Compound & Symmetry & Method & Result \\
\hline
Hf$_2$TiGa & P4/mmm, no. 123 & DFT (r2SCAN) & mean atomic volume 18.6 Å3/atom \\
Ti2VGa & Ama2 & DFT (r2SCAN) & number of 4p electrons per gallium atom in filled states 2.8; DOS-weighted average of E − E$_F$ over occupied Ga 4p states -2.64 eV \\
CsMnCl$_3$·2H$_2$O & Pcca, no. 54 & r²SCAN+U & magnetic ordering temperature in the mean-field approximation 33 K; Weiss temperature -34 K \\
C$_6$H$_5$NS$_4$ & P2$_1$/c, no. 14 & r²SCAN+rVV10 & VB1–VB2 splitting 0.00 eV \\
Li2MnZrS4 & P2/m & DFT (r2SCAN) & magnetic moment per atom 0.00 μB/atom \\
LaScZn & P4/nmm, no. 129 & DFT (r2SCAN) & lightness in the CIE L*a*b* color space 81; a* value -2; color parameter b* 0.00; C* 2 \\
AgMg$_2$AlTe$_4$ & I$\bar{4}$2m, no. 121 & r²SCAN+rVV10 & dE_g/dP 89.9 meV/GPa; theoretical band gap volume deformation potential -3.90 eV; theoretical logarithmic volume derivative of the minimum direct bandgap -3.90 eV; bulk modulus under hydrostatic loading 43.4 GPa \\
NaNS2O4F2 & P21/c & DFT (r2SCAN) & magnitude of e²qQ/h at the N site 4.54 MHz; highest zero-field quadrupole resonance frequency of the N nuclei 4.11 MHz \\